First-principles data

crystal & symmetry & case & functional & density of states within about 0.4 eV of the Fermi level [states/eV per atom] \\
\hline
Mo$_3$S$_2$Te$_6$Ti & Pm, #6 & - & SOGGA11 & 0.409 \\
rocksalt CZr & - & calcium-on-zirconium substitution, 1 out of 16 & HSE06 & 0.213 \\